compound & symmetry & system & method & remark & result & experiment \\
\hline
AgTaO3 & Pm-3m & on the lattice of KTaO3 & DFT-HSE06 & - & bulk modulus K 206 GPa & - \\
orthorhombic Ag2HgGeSe4 & #31 & biaxial ε_∥ = +1%, (001) plane & DFT-r2SCAN & - & volume per atom 26.9 Å³ per atom & - \\
rhombohedral Ga4SbBi3 & #160 & shear strain of +2.25% between the [1-100] and [0001] directions & DFT-PBEsol & - & density of states within about 0.2 eV of the Fermi energy 0.085 states/eV per atom; total energy per atom referenced to zero strain 0.971 meV/atom; τ_shear 0.447 GPa & - \\
orthorhombic La2MoO6 & #68 & - & PET-OMat-S (machine-learned potential) & - & VRH shear modulus G 42.53 GPa; aggregate Young's modulus Y (VRH) 110.9 GPa; Poisson's ratio (Voigt–Reuss–Hill average) 0.303; longitudinal wave speed c_L in a polycrystal 5.150 km/s; v_t (polycrystal) 2.737 km/s; Θ_D (elastic) 367.1 K & - \\
tetragonal TaCoNi2Al4 & #123 & - & DFT-PBEsol & - & lattice parameter a 3.952 angstrom; unit cell dimension c 6.631 angstrom; calculated density 7.458 g cm⁻³; mean nearest-neighbour distance 2.528 angstrom & - \\
tetragonal MgScAl6 & #123 & - & PET-OMat-S (machine-learned potential) & - & VRH shear modulus G 43.14 GPa; aggregate Young's modulus Y (VRH) 110.7 GPa; elastic modulus C11 138.1 GPa; elastic modulus C12 58.83 GPa; elastic modulus C13 59.52 GPa; elastic modulus C33 135.7 GPa & - \\
monoclinic Cd3Hg4SSe6 & #8 & - & PET-MAD-S 1.6 (machine-learned potential) & - & heat of formation -0.47 eV atom⁻¹ & - \\
ScF3 & Pm-3m & -3% uniaxial strain along [110] & GW (G0W0@LDA) & - & theoretical band gap 11.16 eV & - \\
rhombohedral InBPAs & #160 & - & DFT-HSE06 & - & theoretical band gap 0.00 eV & - \\
η-AuSn4 & #68 & +1.2% uniaxial deformation along [100] & revTPSS & - & theoretical band gap 0.00 eV & - \\
hexagonal Pd2Co3In3 & #189 & - & vdW-DF-C09 & - & theoretical band gap 0.00 eV & - \\
tetragonal trisodium hexafluoroaluminate & #139 & - & DFT-PBEsol & - & heat of formation -3.03 eV atom⁻¹ & Na3AlF6 (cryolite, P21/c): formation enthalpy -3.4377 eV/atom (powder, 298.15 K, HCl solution calorimetry) \\
tetragonal LuAsSb & #129 & using the CeAsSb cell parameters & TM & doubtful: the cell isn't fully relaxed & density of states within about 0.2 eV of the Fermi energy 0.655 states/eV per atom & - \\
CsRbP2O5 & P1 & - & DFT-PBEsol & - & theoretical lowest direct bandgap 4.405 eV & - \\
monoclinic CoNi2Ag3Sn6 & #6 & - & DFT-r2SCAN & - & heat of formation 0.19 eV atom⁻¹ & - \\
monoclinic C2H5Cl & #14 & - & r²SCAN+D3(BJ) & doubtful & lowest zone-center optical phonon frequency (negative if imaginary) 16.58 cm^-1 & - \\
monoclinic C7H3F2N & #11 & under an applied pressure of 4 GPa & r²SCAN+D3(BJ) & - & longest center-to-vertex distance in the N coordination polyhedron 1.155 angstrom; ΔV/V -16.78 % & - \\
monoclinic CoNi2Ag3Al6 & #6 & - & DFT-HSE06 & - & theoretical band gap 0.00 eV & - \\
triclinic Mg2Ag3PdAl4 & #1 & - & DFT-r2SCAN & - & longest center-to-vertex distance in the Pd coordination polyhedron 3.053 angstrom & - \\
hexagonal Mn2Ge & #194 & FM & DFT-PBEsol & - & density of states within about 0.4 eV of the Fermi energy 0.958 states/eV per atom; spin polarisation near the Fermi level -11.92 %; largest single-site spin moment (m_max) 2.158 Bohr magnetons & - \\
Mn2TaS4 & C2/m & - & SevenNet-0 (machine-learned potential) & - & volume per atom 15.7 Å³ per atom & - \\
tetragonal Pb3Ti2O5F4 & #139 & under an applied pressure of 4 GPa & MACE-MPA-0+D3(BJ) (machine-learned potential) & - & volume per atom 12.7 Å³ per atom & - \\
CH3GeNO & Pnma & - & SCAN+rVV10 & doubtful: it includes the strain energy of another functional's geometry & heat of formation -0.22 eV atom⁻¹ & - \\
triclinic C4H4GaI3N2 & #2 & under an applied pressure of 2 GPa & HSE06+D3(BJ) & - & theoretical band gap 3.14 eV & - \\
CdI2-type nickel(IV) oxide & - & -1.6% uniaxial deformation along [1-100] & HSE06+D3 & - & lattice parameter a 2.731 angstrom; calculated density 5.009 g cm⁻³; mean nearest-neighbour distance 1.836 angstrom; minimum first-shell distance around Ni 1.836 angstrom; longest center-to-vertex distance in the Ni coordination polyhedron 1.845 angstrom; average Poisson strain 0.503 % & - \\
Cs2TeI6 & Fm-3m & - & N12 & - & volume per atom 47.2 Å³ per atom & - \\
rhombohedral TiIrO3 & #166 & - & PET-OMat-S (machine-learned potential) & - & VRH shear modulus G 43.47 GPa; aggregate Young's modulus Y (VRH) 121.3 GPa; elastic modulus C11 236.9 GPa; elastic modulus C12 134.9 GPa; elastic modulus C13 193.3 GPa; elastic modulus C33 295.4 GPa & - \\
SrCaAu2Pb2 & P-3m1 & on the lattice of SrCaAu2Sn2 & OFR2 & - & density of states within about 0.2 eV of the Fermi energy 0.307 states/eV per atom & - \\
Ti3Nb3Ge2Si & P-62m & - & mBEEF & - & reflectance R at λ = 589 nm 62.71 %; refractive index at a wavelength of 589 nm 3.122; imaginary refractive index (589 nm) 4.062; refractive index at a wavelength of 193 nm 1.860; imaginary refractive index (193 nm) 2.382 & - \\
trigonal CuNiAl & #156 & - & DFT-r2SCAN & - & density of states within about 0.2 eV of the Fermi energy 0.633 states/eV per atom; VRH shear modulus G 63.02 GPa; aggregate Young's modulus Y (VRH) 165.4 GPa; elastic modulus C11 229.1 GPa; elastic modulus C12 110.8 GPa; elastic modulus C13 89.93 GPa & - \\
orthorhombic palladium disulfide & #58 & biaxial ε_∥ = +2.4%, (100) plane & TM & - & density of states within about 0.2 eV of the Fermi energy 0.590 states/eV per atom; total energy per atom referenced to zero strain 6.854 meV/atom; average in-plane normal stress (+ tensile, − compressive) 2.558 GPa & - \\
cubic tetramanganese nitride & #221 & +1.6% uniaxial deformation along [111] & DFT-HSE06 & - & density of states within about 0.2 eV of the Fermi energy 0.515 states/eV per atom; spin polarisation near the Fermi level -80.99 %; largest single-site spin moment (m_max) 4.179 Bohr magnetons & unstrained Mn4N (Pm-3m): ordered moment 0.9 μB (for Mn, face-centre Mn site, antiparallel to corner Mn) \\